Calculated properties

## O2 Si1 (Pna2_1, orthorhombic), uniaxial [001] strain of +1.5%
Tersoff (force field) results
E_strained − E_unstrained: 1.031 meV per atom
applied uniaxial stress (σ > 0 for tension): 1.417 GPa

## ordered Si0.25Ge0.75C (P-43m, cubic), biaxially strained by -1.5% in the (111) plane
MACE-MPA-0 (machine-learned potential) results
E_strained − E_unstrained: 6.938 meV per atom
average in-plane normal stress (+ tensile, − compressive): -6.352 GPa

## 2H-WSe2, uniaxial [0001] strain of -2.4%
MACE-MPA-0+D3(BJ) (machine-learned potential) results
E_strained − E_unstrained: 3.489 meV per atom
applied uniaxial stress (σ > 0 for tension): -2.383 GPa

## Bi1 Ga1 In2 Se6 (R3, rhombohedral), [11-20]–[0001] shear strain: +5.4%
PET-OMat-S (machine-learned potential) results
E_strained − E_unstrained: 3.562 meV per atom
tangential stress: 0.778 GPa

## B1 N1, free-standing 2D crystal, both in-plane lattice constants changed by +1%
r²SCAN results
E_strained − E_unstrained: 5.860 meV per atom
average in-plane stress σ2D (+ tensile, − compressive): 3.524 N/m

## Al1 O3 Sc1 (Cm, monoclinic), biaxially strained by -1% in the (100) plane
PBE results
E_strained − E_unstrained: 1.682 meV per atom
average in-plane normal stress (+ tensile, − compressive): -2.122 GPa

## As1 Ba1 Y1 (I4/mmm, tetragonal), biaxially strained by -1% in the (110) plane
PET-OMAD-S (machine-learned potential) results
E_strained − E_unstrained: 2.647 meV per atom
average in-plane normal stress (+ tensile, − compressive): -1.528 GPa

## Ti1 W1 (Pm-3m, cubic), biaxially strained by -1% in the (001) plane
PET-OMAD-S (machine-learned potential) results
E_strained − E_unstrained: 1.111 meV per atom
average in-plane normal stress (+ tensile, − compressive): -1.245 GPa

## Y6ScInN8 (C2/m), +1% biaxial strain in the (001) plane
PET-OMat-S (machine-learned potential) results
E_strained − E_unstrained: 2.949 meV per atom
average in-plane normal stress (+ tensile, − compressive): 3.299 GPa

## wurtzite GaN (P6_3mc, hexagonal), biaxially strained by +0.8% in the (11-20) plane
PBEsol results
E_strained − E_unstrained: 1.736 meV per atom
average in-plane normal stress (+ tensile, − compressive): 3.050 GPa

## MnP-type NiSi (Pnma), -1% uniaxial strain along [010]
SevenNet-0 (machine-learned potential) results
E_strained − E_unstrained: 0.090 meV per atom
applied uniaxial stress (σ > 0 for tension): -0.212 GPa

## Ga4Sb3As (Cm), -1% biaxial strain in the (001) plane
PBE results
E_strained − E_unstrained: 1.850 meV per atom
average in-plane normal stress (+ tensile, − compressive): -0.967 GPa

## ordered MoS1.5Te0.5 (Imm2, orthorhombic), biaxially strained by +2.25% in the (010) plane
PBE+D3(BJ) results
E_strained − E_unstrained: 12.97 meV per atom
average in-plane normal stress (+ tensile, − compressive): 4.847 GPa

## ordered WSe1.5Te0.5, free-standing 2D crystal, +1.5% in-plane uniaxial strain perpendicular to the shortest lattice vector
PET-OMat-S (machine-learned potential) results
E_strained − E_unstrained: 2.163 meV per atom
σ2D (uniaxial, tensile positive): 1.408 N/m

## In1 S1, free-standing 2D crystal, uniaxial strain of +2.4% parallel to the shortest primitive vector
AM05 results
E_strained − E_unstrained: 1.930 meV per atom
σ2D (uniaxial, tensile positive): 1.276 N/m

## Ga1 Mn3 N1 (P4/mmm, tetragonal), biaxially strained by +1.5% in the (001) plane
MACE-MPA-0 (machine-learned potential) results
remark: not the ground state
E_strained − E_unstrained: 3.813 meV per atom
average in-plane normal stress (+ tensile, − compressive): 3.573 GPa

## Ru2CoNiAl4 (Cmmm), -3% biaxial strain in the (001) plane, other dimensions held
MACE-MPA-0 (machine-learned potential) results
E_strained − E_unstrained: 34.12 meV per atom
average in-plane normal stress (+ tensile, − compressive): -15.51 GPa

## ordered In0.5Al0.5N (Pmc2_1, orthorhombic), biaxially strained by +2.4% in the (001) plane
PBE results
E_strained − E_unstrained: 14.12 meV per atom
average in-plane normal stress (+ tensile, − compressive): 7.043 GPa

## Co2 Fe1 Pd1 (I4/mmm, tetragonal), biaxially strained by +2.4% in the (001) plane
CHGNet 0.3.0 (machine-learned potential) results
E_strained − E_unstrained: 1.043 meV per atom
average in-plane normal stress (+ tensile, − compressive): 0.591 GPa

## O5 Ta2 (Pbam, orthorhombic), [010]–[100] shear strain: +2.25%
PBEsol results
E_strained − E_unstrained: 0.826 meV per atom
tangential stress: 0.672 GPa

## Fe2O3 (R-3c), -3% biaxial strain in the (0001) plane
MACE-MPA-0 (machine-learned potential) results
E_strained − E_unstrained: 18.04 meV per atom
average in-plane normal stress (+ tensile, − compressive): -8.785 GPa

## InGaSSe, sheet, -1% biaxial strain in its plane
PET-OMat-S (machine-learned potential) results
E_strained − E_unstrained: 1.554 meV per atom
average in-plane stress σ2D (+ tensile, − compressive): -0.792 N/m

## Ni1 O1 (R-3m, rhombohedral), [0001] axis strained by +2.4%, remaining dimensions unchanged
MACE-MPA-0 (machine-learned potential) results
E_strained − E_unstrained: 6.361 meV per atom
applied uniaxial stress (σ > 0 for tension): 8.960 GPa

## ordered Ta0.75Nb0.25C (Pm-3m, cubic), ε_biax = +2.4% in the (001) plane, all other strains zero
r²SCAN results
remark: doubtful: it includes the strain energy of another functional's geometry
E_strained − E_unstrained: 33.23 meV per atom

## zinc blende GaP, biaxially strained by -2% in the (110) plane
GFN1-xTB (tight binding) results
E_strained − E_unstrained: 8.154 meV per atom
average in-plane normal stress (+ tensile, − compressive): -2.958 GPa

## ordered SnS1.25Se0.75 (Cm, monoclinic), biaxially strained by -0.5% in the (001) plane
PET-OMat-S (machine-learned potential) results
E_strained − E_unstrained: 0.337 meV per atom
average in-plane normal stress (+ tensile, − compressive): -0.429 GPa

## Bi1 Ni2 Y5 (I4/mcm, tetragonal), biaxially strained by -2.4% in the (001) plane
PBEsol results
E_strained − E_unstrained: 4.456 meV per atom
average in-plane normal stress (+ tensile, − compressive): -1.118 GPa

## Na9Ga4 (Cmcm), +3% biaxial strain in the (001) plane
MACE-MPA-0 (machine-learned potential) results
E_strained − E_unstrained: 5.540 meV per atom
average in-plane normal stress (+ tensile, − compressive): 1.020 GPa

## K4 O6 Sb1 Ta1 (P3, trigonal), uniaxial [0001] strain of -3%
r²SCAN results
E_strained − E_unstrained: 6.810 meV per atom
applied uniaxial stress (σ > 0 for tension): -4.406 GPa

## Al1 In1 N3 Sc1 (P3m1, trigonal), [1-100]–[0001] shear strain: +3.6%
PET-OMat-S (machine-learned potential) results
E_strained − E_unstrained: 4.641 meV per atom
tangential stress: 3.866 GPa

## Mo2 S7 Se1 W2 (Cm, monoclinic), biaxially strained by +2% in the (100) plane
PET-OMat-S+D3(BJ) (machine-learned potential) results
E_strained − E_unstrained: 11.15 meV per atom
average in-plane normal stress (+ tensile, − compressive): 4.919 GPa

## TiGeO4 (Cmmm), +1.6% biaxial strain in the (001) plane, other dimensions held
PET-OMat-S+D3(BJ) (machine-learned potential) results
E_strained − E_unstrained: 6.780 meV per atom
average in-plane normal stress (+ tensile, − compressive): 6.431 GPa